| crystal | space group | system | functional | remark | result |
|---|---|---|---|---|---|
| cubic Y2O3 | Ia-3 | N on O's site, net spin 2 μB at charge +3 and 1 μB at charge +2 | r²SCAN | it has rearranged away from the named sites; one charge is never the lowest (negative U); such values missed their lab check | effective vibrational energy ħΩ of the charge +3 state along the +3/+2 configuration coordinate 36 meV; reorganization energy in charge state +2, from the optimized geometry of charge state +3 1.18 eV; Huang–Rhys factor S for relaxation in charge state +2 from the geometry of charge state +3 29; effective vibrational energy ħΩ of the charge +2 state along the +3/+2 configuration coordinate 36 meV; emission linewidth at 0 K for electron capture by the +3 charge state 0.55 eV |
| gas-phase ion-pair formation e⁻ + S(OH)(OtBu) → S(OtBu)⁺ (as loosely held pieces) + OH⁻ + e⁻ | - | - | B2GP-PLYP-D3(BJ)//ωB97X-D3(BJ) | not checked against measurements | E<sub>th</sub> (thermochemical, 0 K) 9.03 eV |
| non-crystalline In–Ga–Zn oxide with [In]:[Ga]:[Zn] = 1:4:1 | - | Ga atom (bonded to 5 O; 3.35 Å from the defect) at interstitial H (charge +1; as a hydroxyl; nearest metals Ga at 2.4 Å, In at 2.7 Å, Ga at 3.0 Å, Zn at 3.1 Å and Ga at 3.4 Å) | HSE06 on r²SCAN geometries | such values missed their lab check; a learned potential made the glass | ⁷¹Ga quadrupole coupling C_Q (eQV_zz/h) -12.0 MHz |
| RuSi | Pm-3m | pair made of a Ru-site vacancy and C in an interstitial position | r²SCAN | not checked against measurements | relative formation energy of C (most stable site = 0) under extreme Ru-rich conditions, at which a native defect forms at no energy cost 0.54 eV; relative formation energy of C (most stable site = 0) under extreme Si-rich conditions, at which a native defect forms at no energy cost 0.00 eV; relative formation energy of C (most stable site = 0) at chemical potentials midway between the two limits 0.00 eV |
| c-In<sub>2</sub>O<sub>3</sub> | - | pair made of a Zn atom occupying an In lattice site and a Ti atom occupying an In lattice site, charge +1, spin 1/2, on the In site with 6 O at a mean 2.19 Å and the In site with 6 O at a mean 2.19 Å, about C1 symmetry, nucleus: O with 3 In at 2.16 to 2.26 Å, with the most spin | DD-PBE0 on HSE06 geometries | a lower, rearranged state exists | a<sub>iso</sub>(¹⁷O) -45.8 MHz; ¹⁷O anisotropic HFCC A<sub>aniso</sub> (A∥ = A<sub>iso</sub> + 2A_aniso) -122 MHz; e²qQ/h for ¹⁷O -12.9 MHz; Voronoi spin population of the atom 0.818 electrons |
| (001)-oriented polar orthorhombic HfO<sub>2</sub> film (space group Pca2_1) between two short-circuited RuAl(110) electrodes | - | thickness 8 cation planes, CsCl-structured RuAl strained in plane to the ferroelectric, atomically sharp interfaces, monodomain, polarization with respect to the cubic fluorite phase | PBEsol on r²SCAN+rVV10 geometries | the same calculation in r2SCAN+rVV10 missed its lab check; includes any change in the interface's bonding | change in electron Schottky barrier height on polarization reversal (P away from minus toward the electrode) -0.63 eV |
| InP | F-43m | perfect screw dislocation, Burgers vector 1/2⟨110⟩, line along ⟨110⟩, lowest core structure found, dipole array with cores 20 Å apart | r²SCAN | not checked against measurements; a split core, whose energy depends on the cell; the lowest core is split in two, so its energy depends on the cell | core energy for a core radius of one Burgers vector 0.350 eV/Å; total dislocation energy per unit length, core plus elastic 0.656 eV/Å |
| Sc/W co-doped orthorhombic Pbcn HfO<sub>2</sub> with 6.25% Sc and 3.12% W on the cation sites | - | σ = 0, single SQS configuration, Hf<sub>29</sub>Sc<sub>2</sub>WO<sub>64</sub> | r²SCAN+rVV10 | not checked against measurements | calculated energy gap (counting any defect levels) 3.44 eV |
| the reaction SiClI* → SiI* + Cl* on Si/Ti-terminated C54-TiSi2(131) (axes a < b < c) | - | - | optB88-vdW//rev-vdW-DF2 | the same calculation in rev-vdW-DF2 missed its lab check; no saddle was found on the path | E<sub>a</sub> along the proposed path (from the adsorbed reactant) 0.00 eV |
| Mg at the coincidence interface of Ir(111) with Al-terminated α-Al2O3(0001) | - | one solute atom per 0.77 nm², matched at 3:1 surface cells, rotated by 30°, Al2O3 strained by -1.1% and -1.1% | RPBE | the same calculation in r2SCAN missed its lab check; an idealized interface, with no sites tried inside the Al2O3; the cell's two interfaces act on each other across the thin layer | Rice-Wang embrittlement energy per solute atom, signed negative for embrittlers and positive for cohesion enhancers, solute ending up on the Ir fracture surface -0.19 eV |
| an As vacancy near the interface of Al2O3 on Ga-terminated GaAs(001) | - | 1.7 Å into the GaAs from interface 1, the upper cation-terminated (001) face of GaAs against Al2O3 | HSE | one site in one model; a metastable level; the defect moves or rebonds away from this site; includes a wider rearrangement of the stack; this method missed its lab check | thermodynamic charge transition level ε(0/-1) referenced to the GaAs valence band maximum 0.91 eV |
| Ru | P63/mmc | free-standing 2.99 nm thick (0001) film, 14 atomic layers, with 7.9 F atoms/nm² adsorbed in an ordered layer on the top face, 300 K, current along [1-100] | RPBE on rescaled r²SCAN geometries | not checked against measurements | width-normalised ballistic conductance for a chemical potential shift of -0.2 eV 50.7 G₀/nm; width-normalised ballistic conductance for a chemical potential shift of -0.1 eV 51.3 G₀/nm; width-normalised ballistic conductance for a chemical potential shift of +0.1 eV 52.9 G₀/nm; width-normalised ballistic conductance for a chemical potential shift of +0.2 eV 53.0 G₀/nm |
| Rh | Fm-3m | complex of off-centre F_Rh with one O interstitial, supercell size: 108 sites | PBEsol on rescaled r²SCAN geometries | not checked against measurements; may include binding to the vacancy beside F; the interaction reaches far, so further shells and periodic images may matter; only an order of magnitude, with no vibrational entropy | log₁₀ K<sub>eq</sub> for the pairing reaction X + Y ⇌ XY at 100 °C (dilute limit, concentrations normalized per host atom) 17.9; log₁₀ K<sub>eq</sub> for the pairing reaction X + Y ⇌ XY at 400 °C (dilute limit, concentrations normalized per host atom) 9.8 |
| V_O near an interface of HfO<sub>2</sub>/SiO<sub>2</sub>/Si(001) | - | 3.6 Å into the amorphous HfO<sub>2</sub> from interface 3, the second SiO<sub>2</sub>/HfO<sub>2</sub> interface, bonded to 3 hafnium atoms | HSE | one site in one model; this method missed its lab check | isotropic 177Hf hyperfine splitting constant of the atom bearing the most spin density, in the +1 charge state 435.8 MHz |
| pristine monoclinic ZrO<sub>2</sub>(-111) | - | Cl atom (bonded to Mo; Cl-Mo 2.29 Å) of intact adsorbed MoOCl4, areal coverage of 0.75 per square nanometer | r²SCAN ΔSCF on r²SCAN+rVV10 geometries | not checked against measurements; partly dissociated, with a bond stretched by over 18% | initial-state term of ΔE<sub>B</sub>(Cl 2p3/2) relative to Cl attached to Mo in MoOCl<sub>4</sub> gas -1.04 eV |
| NbN | P-6m2 | Os atom occupying a Nb lattice site | r²SCAN | not checked against measurements | defect formation energy of dissolved Os, chemical potentials fixed by bulk Os and bulk Nb 4.67 eV |